crystal; system; theory; remark; result
clean Pt(111) surface; "reaction [C2H3O2]* + Hf(NMe2)4 → NMe2* + [C2H3O2]Hf(NMe2)3* (Hf(NMe2)4 = tetrakis(dimethylamido)hafnium) at a full inhibitor layer of acetic acid (bound by AcOH → C2H3O2* + ½ H2; 7.2 per nm²), 1.67 nm² of surface per supercell"; rev-vdW-DF2//r2SCAN+rVV10; "not checked against measurements; a structure isn't fully relaxed; from a constrained structure, not a true saddle"; "saddle-point energy relative to the isolated reactants 3.17 eV; barrier height measured from the adsorbed state 3.63 eV"
Si(100)-(2×1):Cl with one Cl per dimer atom; bis(cyclopentadienyl)ruthenium adsorbed, 1.18 nm² of surface per supercell; r2SCAN+rVV10; -; shortest adsorbate–surface H–Cl distance (H of the adsorbate, Cl of the surface) 2.92 Å
clean Ru(0001) surface; "reaction CoCp2 → C10H9Co* + H* (by C-H scission; CoCp2 = bis(cyclopentadienyl)cobalt) at a full inhibitor layer of butanethiol (bound by BuSH → C4H9S* + ½ H2; 5.7 per nm²), less one molecule per cell,, 1.57 nm² periodic slab, gas held at 10 Pa"; transition-state theory on optB88-vdW//r2SCAN+rVV10; "not checked against measurements; assumes that the H is carried off; the inhibitors move aside, over an unknown barrier; with estimated vibrations"; "log10 of the site-normalised net rate (s⁻¹) at 150 °C, parallel reactions not considered -4.2; log10 of the site-normalised net rate (s⁻¹) at 250 °C, parallel reactions not considered -3.6; log10 of the site-normalised net rate (s⁻¹) at 350 °C, parallel reactions not considered -3.1"
bare TiN(100) surface; "tricarbonyl(trimethylenemethane)ruthenium adsorbed on a full inhibitor layer of pentanenitrile (bound by BuCN → C5H8N* + ½ H2; 2.8 per nm²), less one molecule per cell,, 1.78 nm² of surface per supercell"; r2SCAN+rVV10; -; "shortest adsorbate–surface O–Ti distance (O of the adsorbate, Ti of the surface) 2.15 Å; shortest adsorbate–surface C–Ti distance (C of the adsorbate, Ti of the surface) 2.16 Å; Ru height of the precursor above the pristine layer's top heavy atom -1.5 Å; Bader charge of the adsorbate -1.11 e"
clean Cu(111) surface; dicarbonyl(cyclopentadienyl)cobalt adsorbed, 0.88 nm² of surface per supercell; transition-state theory on rev-vdW-DF2//r2SCAN+rVV10; "this method missed its lab check on desorption; a structure isn't fully relaxed"; "Arrhenius activation energy of molecular desorption at 250 °C 0.84 eV; log10 k_des (k_des in s⁻¹) for desorption of the intact molecule at 150 °C 7.6; log10 k_des (k_des in s⁻¹) for desorption of the intact molecule at 250 °C 9.6; log10 k_des (k_des in s⁻¹) for desorption of the intact molecule at 350 °C 10.9; log10 k_des (k_des in s⁻¹) for desorption of the intact molecule at 450 °C 11.8"
β-Si3N4(0001) with 6.0 OH and 6.0 NH per nm², carrying the product of O-H* + Ru(dmpd)2 → O-Ru(dmpd)* + Hdmpd; H2 adsorbed, 1.50 nm² of surface per supercell; HSE06-D3(BJ)//r2SCAN+rVV10; "not checked against measurements; the precursor's own reaction is doubtful; the slab has a lower form"; molecular adsorption energy (negative if bound) -0.28 eV
clean W(110) surface; "reaction Y(MeCp)3 → C18H20Y* + H* (by C-H scission; Y(MeCp)3 = tris(methylcyclopentadienyl)yttrium), 1.13 nm² periodic slab, gas held at 10 Pa"; transition-state theory on rev-vdW-DF2//r2SCAN+rVV10; "this method missed its lab check on sticking probabilities; crowded by its periodic images; the adsorbed molecule has a nearly broken bond"; "k_B T² d ln k/dT for the reaction from the adsorbed state at 250 °C 0.05 eV; log10 of the forward rate constant from the adsorbed state (s⁻¹) at 250 °C 12.8"
F-terminated amorphous HfO2 (6.7 F nm⁻²); reaction HfCl4 → HfCl3* + Cl*, 1.19 nm² periodic slab, gas held at 10 Pa; transition-state theory on ωB97M-V//r2SCAN+rVV10; "r2SCAN+rVV10 missed its lab check on sticking probabilities; a lower path may exist; an unconfirmed saddle; one patch of a glass that a learned potential made; the saddle may be that of another motion; the slab has a lower form; with estimated vibrations"; log10 of the reverse rate constant in s⁻¹ at 250 °C 7.7